When Mg3NSb (Pm-3m) (at 2 GPa) is calculated with PBEsol, the lowest optical phonon at the zone centre (negative if imaginary) is 161.0 cm⁻¹, the mean lattice thermal conductivity at 300 K is 9.283 W/(m K) and the mean lattice thermal conductivity at 300 K with a single isotope of each element is 9.552 W/(m K).
We ran PET-OMAD-S+D3(BJ) (machine-learned potential) on monoclinic BiSbSeTe2 (P2/m) (ε_[010] = -0.75%, uniaxial) and found that its lowest optical phonon at the zone centre (negative if imaginary) is 47.76 cm⁻¹.
We ran PET-MAD-S 1.6 (machine-learned potential) on Mg2CdSc6In3 (C2/m) (+2.4% biaxial strain in the (100) plane) and found that its lowest optical phonon at the zone centre (negative if imaginary) is 25.62 cm⁻¹.
We ran GFN1-xTB (tight binding) on B2PAs (Pmc21) (+2.4% biaxial strain in the (001) plane, other dimensions held) and found that its lowest optical phonon at the zone centre (negative if imaginary) is 129.8 cm⁻¹.
When triclinic Te2O2I7Br (P1) is calculated with rVV10, the lowest optical phonon at the zone centre (negative if imaginary) is 15.55 cm⁻¹.
We ran MACE-MPA-0 (machine-learned potential) on rhombohedral NbCo3Si4 (R3) and found that its lowest optical phonon at the zone centre (negative if imaginary) is 144.0 cm⁻¹.
We ran r²SCAN on ScZn3InO6 (R3m) (at 2 GPa) and found that its lowest optical phonon at the zone centre (negative if imaginary) is 55.93 cm⁻¹, its mean electronic relative permittivity is 4.164 and its long-wavelength refractive index (mean over directions) is 2.041.
When orthorhombic Al5Sn (Cmmm) is calculated with PBEsol, the lowest optical phonon at the zone centre (negative if imaginary) is 40.08 cm⁻¹.